1. gallium zinc oxide (amorphous, 1 Ga per 2 Zn), O atom (bonded to 2 Ga and 1 Zn; 2.42 Å from the defect) at an O vacancy holding two H (charge 0; as two H on metals; the missing O was bonded to 1 Ga and 3 Zn; nearest metals Zn at 1.6 Å, Ga at 1.9 Å, Zn at 1.9 Å, Zn at 3.0 Å and Zn at 3.2 Å): r²SCAN (remark: not checked against measurements; a learned potential made the glass; with the core hole its sign may differ) initial-state O 1s binding-energy shift (relative to its element's mean in the defect-free film) -0.24 eV, initial-state O 1s binding-energy shift (relative to the same atom without the defect) -0.32 eV
2. amorphous 2:1:2 indium-gallium-zinc oxide, O atom (bonded to 3 In; 3.08 Å from the defect) at interstitial H (charge +1; as a hydroxyl; nearest metals In at 2.5 Å, In at 2.7 Å, In at 2.8 Å, Zn at 2.8 Å and In at 2.9 Å): r²SCAN (remark: not checked against measurements; a learned potential made the glass; includes a lasting rearrangement of the glass; without the cell's charged background, about 0.2 eV higher per unit of positive charge; with the core hole its sign may differ) initial-state O 1s binding-energy shift (relative to its element's mean in the defect-free film) -0.69 eV, initial-state O 1s binding-energy shift (relative to the same atom without the defect) 0.01 eV
3. In2O3 in the amorphous state, O atom (bonded to 3 In; 2.31 Å from the defect) at interstitial H (charge -1; as H on metal; nearest metals In at 1.8 Å, In at 1.9 Å, In at 2.8 Å, In at 2.9 Å and In at 3.5 Å): r²SCAN (remark: not checked against measurements; a learned potential made the glass; usually not the lowest form at this charge; without the cell's charged background, about 0.2 eV higher per unit of positive charge; with the core hole its sign may differ) initial-state O 1s binding-energy shift (relative to its element's mean in the defect-free film) -0.04 eV, initial-state O 1s binding-energy shift (relative to the same atom without the defect) -0.17 eV
4. gallium zinc oxide (amorphous, 1 Ga per 5 Zn), O atom (neighbours Zn at 1.97 Å (which has 4 O), Ga at 1.97 Å (5 O), Zn at 2.03 Å (5 O); 3.22 Å from the defect) at an O vacancy holding two H (charge 0; as two H on metals; the missing O was bonded to 2 Ga and 1 Zn; nearest metals Ga at 1.7 Å, Zn at 1.9 Å, Ga at 2.9 Å, Zn at 3.4 Å and Zn at 3.6 Å): r²SCAN (remark: not checked against measurements; a learned potential made the glass; includes a lasting rearrangement of the glass; with the core hole its sign may differ) initial-state O 1s binding-energy shift (relative to its element's mean in the defect-free film) -0.58 eV, initial-state O 1s binding-energy shift (relative to the same atom without the defect) -0.82 eV
5. amorphous InGaZnO4, O atom (bonded to 3 In and 1 Ga; 3.28 Å from the defect) at an O vacancy (charge +2; the missing O was bonded to 2 In, 1 Ga and 1 Zn; nearest metals In at 2.3 Å, In at 2.3 Å, Zn at 2.5 Å, Ga at 2.9 Å and Ga at 3.2 Å): r²SCAN (remark: not checked against measurements; a learned potential made the glass; without the cell's charged background, about 0.2 eV higher per unit of positive charge; with the core hole its sign may differ) initial-state O 1s binding-energy shift (relative to its element's mean in the defect-free film) 0.14 eV, initial-state O 1s binding-energy shift (relative to the same atom without the defect) -0.11 eV
6. indium zinc oxide (amorphous, 1 In per 1 Zn), O atom (bonded to 1 In and 3 Zn; 2.93 Å from the defect) at an O vacancy holding one H (charge -1; as H on metal; the missing O was bonded to 1 In and 3 Zn; nearest metals Zn at 1.8 Å, Zn at 2.1 Å, In at 2.2 Å, Zn at 2.4 Å and Zn at 3.3 Å): r²SCAN (remark: not checked against measurements; a learned potential made the glass; it may ionize in a larger cell; metals trap two of the electrons, and in HSE06 such forms are almost never as stable as charge +1; without the cell's charged background, about 0.2 eV higher per unit of positive charge; with the core hole its sign may differ) initial-state O 1s binding-energy shift (relative to its element's mean in the defect-free film) 0.09 eV, initial-state O 1s binding-energy shift (relative to the same atom without the defect) 0.03 eV
7. amorphous In-Ga-Zn oxide (In:Ga:Zn = 10:1:1), O atom (neighbours Ga at 1.93 Å (which has 5 O), In at 2.09 Å (5 O), In at 2.13 Å (4 O), In at 2.50 Å (7 O)), defect-free, quenched sample 3: r²SCAN (remark: not checked against measurements; a learned potential made the glass) initial-state O 1s binding-energy shift (relative to its element's mean in the defect-free film) 0.10 eV
8. indium gallium oxide (amorphous, 2 In per 1 Ga), O atom (bonded to 1 In and 3 Ga; 3.79 Å from the defect) at an O vacancy (charge +2; the missing O was bonded to 3 In and 1 Ga; nearest metals Ga at 2.1 Å, In at 2.4 Å, In at 2.6 Å, Ga at 3.2 Å and In at 3.3 Å): r²SCAN (remark: not checked against measurements; a learned potential made the glass; without the cell's charged background, about 0.2 eV higher per unit of positive charge; with the core hole its sign may differ) initial-state O 1s binding-energy shift (relative to its element's mean in the defect-free film) 0.75 eV, initial-state O 1s binding-energy shift (relative to the same atom without the defect) 0.29 eV
9. amorphous Ga-Zn oxide (Ga:Zn = 5:1), O atom (neighbours Ga at 1.78 Å (which has 4 O), Ga at 1.79 Å (5 O); 2.93 Å from the defect) at an O vacancy (charge 0; the missing O was bonded to 3 Ga; nearest metals Ga at 1.4 Å, Ga at 1.5 Å, Ga at 2.1 Å, Ga at 3.2 Å and Ga at 3.3 Å): r²SCAN (remark: not checked against measurements; a learned potential made the glass; with the core hole its sign may differ) initial-state O 1s binding-energy shift (relative to its element's mean in the defect-free film) -1.33 eV, initial-state O 1s binding-energy shift (relative to the same atom without the defect) -1.37 eV
10. amorphous 1:1:2 indium-gallium-zinc oxide, O atom (bonded to 1 In and 2 Zn; 1.70 Å from the defect) at interstitial H (charge +1; as a hydroxyl; nearest metals Zn at 2.2 Å, Zn at 2.5 Å, In at 2.6 Å, In at 2.8 Å and In at 2.8 Å): r²SCAN (remark: not checked against measurements; a learned potential made the glass; without the cell's charged background, about 0.2 eV higher per unit of positive charge; with the core hole its sign may differ) initial-state O 1s binding-energy shift (relative to its element's mean in the defect-free film) 0.03 eV, initial-state O 1s binding-energy shift (relative to the same atom without the defect) 0.68 eV
11. amorphous Ga2O3, O atom (bonded to 3 Ga; 2.90 Å from the defect) at an O vacancy holding one H (charge -1; as H on metal; the missing O was bonded to 3 Ga; nearest metals Ga at 1.6 Å, Ga at 1.9 Å, Ga at 2.4 Å, Ga at 3.2 Å and Ga at 3.5 Å): r²SCAN (remark: not checked against measurements; a learned potential made the glass; metals trap two of the electrons, and in HSE06 such forms are almost never as stable as charge +1; without the cell's charged background, about 0.2 eV higher per unit of positive charge; with the core hole its sign may differ) initial-state O 1s binding-energy shift (relative to its element's mean in the defect-free film) 0.15 eV, initial-state O 1s binding-energy shift (relative to the same atom without the defect) 0.17 eV
12. amorphous In-Ga oxide (In:Ga = 1:1), O atom (bonded to 3 In and 1 Ga; 2.91 Å from the defect) at an O vacancy holding two H (charge 0; as two H on metals; the missing O was bonded to 1 In and 2 Ga; nearest metals Ga at 1.8 Å, In at 2.1 Å, Ga at 2.9 Å, Ga at 3.0 Å and Ga at 3.3 Å): r²SCAN (remark: not checked against measurements; a learned potential made the glass; includes a lasting rearrangement of the glass; with the core hole its sign may differ) initial-state O 1s binding-energy shift (relative to its element's mean in the defect-free film) 0.41 eV, initial-state O 1s binding-energy shift (relative to the same atom without the defect) 0.02 eV
13. amorphous 1:1:4 indium-gallium-zinc oxide, O atom (of a hydroxyl; neighbours Zn at 2.06 Å (which has 5 O), In at 2.12 Å (6 O); H at 0.971 Å; 0.97 Å from the defect) at interstitial H (charge -1; as a hydroxyl; nearest metals In at 2.4 Å, Zn at 2.5 Å, In at 2.6 Å, Zn at 2.6 Å and Ga at 3.5 Å): r²SCAN (remark: not checked against measurements; a learned potential made the glass; it may ionize in a larger cell; metals trap two of the electrons, and in HSE06 such forms are almost never as stable as charge +1; without the cell's charged background, about 0.2 eV higher per unit of positive charge; with the core hole its sign may differ) initial-state O 1s binding-energy shift (relative to its element's mean in the defect-free film) -0.12 eV, initial-state O 1s binding-energy shift (relative to the same atom without the defect) 0.15 eV
14. amorphous In-Ga-Zn oxide (In:Ga:Zn = 1:3:2), O atom (bonded to 3 Ga and 1 Zn; 3.53 Å from the defect) at interstitial H (charge -1; as a hydroxyl; nearest metals Zn at 2.6 Å, Ga at 2.6 Å, Ga at 2.7 Å, In at 3.3 Å and In at 3.3 Å): r²SCAN (remark: not checked against measurements; a learned potential made the glass; metals trap two of the electrons, and in HSE06 such forms are almost never as stable as charge +1; without the cell's charged background, about 0.2 eV higher per unit of positive charge; with the core hole its sign may differ) initial-state O 1s binding-energy shift (relative to its element's mean in the defect-free film) 0.46 eV, initial-state O 1s binding-energy shift (relative to the same atom without the defect) -0.33 eV
15. amorphous In-Zn oxide (In:Zn = 5:1), O atom (bonded to 4 In; 3.50 Å from the defect) at interstitial H (charge -1; as a hydroxyl; nearest metals In at 2.6 Å, In at 2.7 Å, In at 2.8 Å, In at 2.9 Å and In at 2.9 Å): r²SCAN (remark: not checked against measurements; a learned potential made the glass; it may ionize in a larger cell; metals trap two of the electrons, and in HSE06 such forms are almost never as stable as charge +1; includes a lasting rearrangement of the glass; without the cell's charged background, about 0.2 eV higher per unit of positive charge; with the core hole its sign may differ) initial-state O 1s binding-energy shift (relative to its element's mean in the defect-free film) 0.70 eV, initial-state O 1s binding-energy shift (relative to the same atom without the defect) 0.09 eV
16. amorphous 3:2:1 indium-gallium-zinc oxide, O atom (bonded to 3 In; to 3 In and 1 Ga without the defect; 3.53 Å from the defect) at interstitial H (charge -1; as a hydroxyl; nearest metals In at 2.6 Å, In at 2.7 Å, In at 2.9 Å, In at 2.9 Å and Ga at 3.2 Å): r²SCAN (remark: not checked against measurements; a learned potential made the glass; it may ionize in a larger cell; metals trap two of the electrons, and in HSE06 such forms are almost never as stable as charge +1; without the cell's charged background, about 0.2 eV higher per unit of positive charge; with the core hole its sign may differ) initial-state O 1s binding-energy shift (relative to its element's mean in the defect-free film) -0.46 eV, initial-state O 1s binding-energy shift (relative to the same atom without the defect) -0.15 eV